Simulation summary

crystal, space group, theory, lattice constant a [Å], lattice constant b [Å], lattice constant c [Å], density [g/cm³], mean distance to the nearest neighbour [Å], β of the conventional cell [°]
K3NaAu2As2, Pm, HSE06, 6.091, 6.145, 6.298, 4.984, 2.899, 104.8